DFT results

1. wurtzite CoO(0001) with 5.7 bridging OH per nm² (a model of cobalt's native oxide), reaction O-H* + HfCl4 → O-HfCl3* + HCl at a full inhibitor layer of acetylacetone (enol) (bound by Hacac + OH* → C5H7O2* + H2O; 2.8 per nm²), less one molecule per cell,, 1.40 nm² cell, gas at 10 Pa: transition-state theory on r2SCAN+rVV10 (remark: not checked against measurements; from a constrained structure, not a true saddle; the products lie above the transition state; with estimated vibrations) log10 of the frequency factor for reaction of the adsorbed molecule in s⁻¹ at 250 °C 13.1
2. SiOCH model surface of methylated a-SiO2 (2.8 Si-CH3/nm², 1.4 OH/nm²), reaction [C2H3O2]* + Ru(dmbd)(CO)3 → [C2H3O2]Ru(dmbd)(CO)2* + CO (Ru(dmbd)(CO)3 = tricarbonyl(2,3-dimethylbutadiene)ruthenium) at a full inhibitor layer of acetic acid (bound by AcOH + OH* → C2H3O2* + H2O; 0.7 per nm²), at a gas pressure of 10 Pa, in a 1.45 nm² simulation cell: transition-state theory on r2SCAN+rVV10 (remark: not checked against measurements; from a constrained structure, not a true saddle; one patch of a glass that a learned potential made; the slab may have a lower form; with estimated vibrations) log10 of the frequency factor for reaction of the adsorbed molecule in s⁻¹ at 250 °C 11.9, log10[k(250 °C)/s⁻¹] for the adsorbed precursor state reacting -6.2
3. hydroxylated monoclinic ZrO2(-111) with 4.5 bridging OH nm⁻², reaction O-[C3H9Si]* + Hf(NMe2)4 → O-Hf(NMe2)3* + [C3H9Si]NMe2 (Hf(NMe2)4 = tetrakis(dimethylamido)hafnium) at a full inhibitor layer of (dimethylamino)trimethylsilane (bound by SiMe3(NMe2) + H* → SiC3H9* + C2H7N; 3.0 per nm²), at a gas pressure of 10 Pa, in a 1.33 nm² simulation cell: transition-state theory on r2SCAN+rVV10 (remark: not checked against measurements; from a constrained structure, not a true saddle; with estimated vibrations) log10 of the frequency factor for reaction of the adsorbed molecule in s⁻¹ at 250 °C 7.1, log10[k(250 °C)/s⁻¹] for the adsorbed precursor state reacting -33.0
4. O-Ru(PhEt)(Et-chd·H)* on a-Al2O3 (7.2 OH per nm²), formed by reaction of Ru(PhEt)(Et-chd) with O-H*, reaction Ru(PhEt)(Et-chd·H)* + H2 → RuH(PhEt)* + Et-chd·H2, at a gas pressure of 10 Pa, in a 1.11 nm² simulation cell: transition-state theory on r2SCAN+rVV10 (remark: not checked against measurements; a higher saddle may lie on the way; a lower path may exist; its electronic state is in doubt; one patch of a glass that a learned potential made; the slab has a lower form; with estimated vibrations) log10 of the frequency factor for reaction of the adsorbed molecule in s⁻¹ at 250 °C 11.7, log10[k(250 °C)/s⁻¹] for the adsorbed precursor state reacting -2.7
5. clean molybdenum (110) surface, reaction MoCl5 → MoCl4* + Cl* at a full inhibitor layer of methanethiol (bound by MeSH → CH3S* + ½ H2; 7.8 per nm²), at a gas pressure of 10 Pa, in a 1.54 nm² simulation cell: transition-state theory on r2SCAN+rVV10 (remark: not checked against measurements; an unconfirmed saddle; each molecule is taken to wait as the bound ion; the adsorbed precursor is ionized, so this holds only at about one per cell; with estimated vibrations) log10 of the frequency factor for reaction of the adsorbed molecule in s⁻¹ at 400 °C 12.0, log10[k(400 °C)/s⁻¹] for the adsorbed precursor state reacting 1.9
6. clean copper (111) surface, reaction Ru(EtCp)2 → Ru(EtCp)* + EtCp* (Ru(EtCp)2 = bis(ethylcyclopentadienyl)ruthenium) at a full inhibitor layer of CF3COOH (bound by CF3COOH → C2O2F3* + ½ H2; 6.1 per nm²), less one molecule per cell,, at a gas pressure of 10 Pa, in a 1.48 nm² simulation cell: transition-state theory on r2SCAN+rVV10 (remark: not checked against measurements; a surface atom is drawn up, over an unknown barrier; from a constrained structure, not a true saddle; the adsorbed precursor is ionized, so this holds only at about one per cell; the inhibitors move aside, over an unknown barrier; with estimated vibrations) log10 of the frequency factor for reaction of the adsorbed molecule in s⁻¹ at 250 °C 13.9, log10[k(250 °C)/s⁻¹] for the adsorbed precursor state reacting -29.5
7. amorphous Si3N4 film surface with NH2 and NH site densities of 4.3 and 4.3 nm⁻², respectively, reaction N-H* + Ru(PhEt)(Et-chd) → N-Ru(Et-chd)(PhEt·H)* (Ru(PhEt)(Et-chd) = (1-ethyl-1,4-cyclohexadiene)(ethylbenzene)ruthenium) at a full inhibitor layer of acetic acid (bound by AcOH + NH2* → C2H3O2* + NH3; 4.3 per nm²), at a gas pressure of 10 Pa, in a 1.16 nm² simulation cell: transition-state theory on r2SCAN+rVV10 (remark: not checked against measurements; crowded by its periodic images; its edge-sharing tetrahedra may be unusually reactive; one patch of a glass that a learned potential made; the slab has a lower form; with estimated vibrations) log10 of the frequency factor for reaction of the adsorbed molecule in s⁻¹ at 250 °C 12.6, log10[k(250 °C)/s⁻¹] for the adsorbed precursor state reacting -17.7
8. clean ruthenium (0001) surface, reaction [C5H7O2]* + Ru(chd)(CO)3 → [C5H7O2]Ru(chd)(CO)2* + CO (Ru(chd)(CO)3 = tricarbonyl(1,3-cyclohexadiene)ruthenium) at a full inhibitor layer of acetylacetone (enol) (bound by Hacac → C5H7O2* + ½ H2; 2.5 per nm²), at a gas pressure of 10 Pa, in a 1.57 nm² simulation cell: transition-state theory on r2SCAN+rVV10 (remark: not checked against measurements; an unconfirmed saddle; with estimated vibrations) log10 of the frequency factor for reaction of the adsorbed molecule in s⁻¹ at 250 °C 10.2, log10[k(250 °C)/s⁻¹] for the adsorbed precursor state reacting -7.2
9. amorphous WO3 slab with a surface OH density of 4.1 per nm², modeling the native oxide on tungsten, reaction O-H* + HfCp2Cl2 → O-Hf(C5H5)Cl2* + CpH (HfCp2Cl2 = dichlorobis(cyclopentadienyl)hafnium), at a gas pressure of 10 Pa, in a 1.46 nm² simulation cell: transition-state theory on r2SCAN+rVV10 (remark: this method missed its lab check on sticking probabilities; a lower path may exist; one patch of a glass that a learned potential made; with estimated vibrations) log10 of the frequency factor for reaction of the adsorbed molecule in s⁻¹ at 250 °C 11.7, log10[k(250 °C)/s⁻¹] for the adsorbed precursor state reacting 0.1
10. amorphous Ta2O5 with 4.7 OH per nm², reaction MoCl5 → MoCl4* + Cl* at a full inhibitor layer of aniline (bound by aniline + OH* → C6H6N* + H2O; 3.9 per nm²), 1.27 nm² cell, gas at 10 Pa: transition-state theory on r2SCAN+rVV10 (remark: not checked against measurements; from a constrained structure, not a true saddle; its electronic state is in doubt; one patch of a glass that a learned potential made; the adsorbed precursor is ionized, so this holds only at about one per cell; the constraint may raise the top; the slab has a lower form; with estimated vibrations) log10 of the frequency factor for reaction of the adsorbed molecule in s⁻¹ at 400 °C 13.0, log10[k(400 °C)/s⁻¹] for the adsorbed precursor state reacting -3.3
11. clean tungsten (110) surface, reaction Mo(NtBu)2(NMe2)2 → Mo(NtBu)2(NMe2)* + NMe2* (Mo(NtBu)2(NMe2)2 = bis(tert-butylimido)bis(dimethylamido)molybdenum) at a full inhibitor layer of butanal (bound by butanal → C4H7O* + ½ H2; 4.0 per nm²), at a gas pressure of 10 Pa, in a 1.48 nm² simulation cell: transition-state theory on r2SCAN+rVV10 (remark: not checked against measurements; a structure isn't fully relaxed; from a constrained structure, not a true saddle; the inhibitors move aside, over an unknown barrier; with estimated vibrations) log10 of the frequency factor for reaction of the adsorbed molecule in s⁻¹ at 250 °C 9.3, log10[k(250 °C)/s⁻¹] for the adsorbed precursor state reacting -34.5
12. Mo native oxide, modeled as a-MoO3 with 4.1 OH/nm², reaction aniline → NHPh* + H* (by N-H scission), at a gas pressure of 10 Pa, in a 1.46 nm² simulation cell: transition-state theory on r2SCAN+rVV10 (remark: this method missed its lab check on sticking probabilities; a spin crossing wasn't calculated; an electron probably moves on adsorption; its electronic state is in doubt; one patch of a glass that a learned potential made; the adsorbed molecule is an ion; the path was followed in a higher electronic state; with estimated vibrations) log10 of the frequency factor for reaction of the adsorbed molecule in s⁻¹ at 250 °C 11.8, log10[k(250 °C)/s⁻¹] for the adsorbed precursor state reacting -1.4
13. OH-terminated amorphous HfO2 (6.7 OH nm⁻²), reaction O-[C6H11]* + MoO2Cl2 → O-MoOCl2(O[C6H11])* at a full inhibitor layer of 3-hexyne (bound by hexyne + H* → C6H11*; 2.5 per nm²), at a gas pressure of 10 Pa, in a 1.19 nm² simulation cell: transition-state theory on r2SCAN+rVV10 (remark: not checked against measurements; from a constrained structure, not a true saddle; one patch of a glass that a learned potential made; with estimated vibrations) log10 of the frequency factor for reaction of the adsorbed molecule in s⁻¹ at 400 °C 11.8, log10[k(400 °C)/s⁻¹] for the adsorbed precursor state reacting 2.4
14. Si0.5Ge0.5(100)-(2×1), with one H on each dimer atom, reaction Si-H* + SiH3Me → Si-SiH2Me* + H2 (SiH3Me = methylsilane), 1.22 nm² cell, gas at 10 Pa: transition-state theory on r2SCAN+rVV10 (remark: this method missed its lab check on sticking probabilities; one random arrangement of the alloy; other bonds change too; with estimated vibrations) log10 of the frequency factor for reaction of the adsorbed molecule in s⁻¹ at 250 °C 11.8, log10[k(250 °C)/s⁻¹] for the adsorbed precursor state reacting -9.3
15. clean (100)-oriented TiN surface, reaction [C2F3O2]* + Ru(tmm)(CO)3 → [C2F3O2]Ru(tmm)(CO)2* + CO (Ru(tmm)(CO)3 = tricarbonyl(trimethylenemethane)ruthenium) at a full inhibitor layer of CF3COOH (bound by CF3COOH → C2O2F3* + ½ H2; 5.6 per nm²), at a gas pressure of 10 Pa, in a 1.78 nm² simulation cell: transition-state theory on r2SCAN+rVV10 (remark: not checked against measurements; from a constrained structure, not a true saddle; its electronic state is in doubt; with estimated vibrations) log10 of the frequency factor for reaction of the adsorbed molecule in s⁻¹ at 250 °C 11.3, log10[k(250 °C)/s⁻¹] for the adsorbed precursor state reacting -62.4
16. H-terminated Si(100)-(2×1), one H per surface dimer atom, reaction Si-H* + HfI4 → Si-HfI3* + HI, at a gas pressure of 10 Pa, in a 1.18 nm² simulation cell: transition-state theory on r2SCAN+rVV10 (remark: this method missed its lab check on sticking probabilities; with estimated vibrations) log10 of the frequency factor for reaction of the adsorbed molecule in s⁻¹ at 250 °C 12.1, log10[k(250 °C)/s⁻¹] for the adsorbed precursor state reacting -4.1